[r2SCAN+U+rVV10] CrRhBr6 (space group C2): conduction-band effective mass at 9° from [101] = 1.1 m_e, electron effective mass along b = 3.2 m_e, conduction-band effective mass at 10° from [10−1] = 4.9 m_e
[r2SCAN+rVV10] Ag2TcI6 (space group R-3, #148): effective mass of holes in the a–b plane = 1.6 m_e, c-axis hole effective mass = 1.9 m_e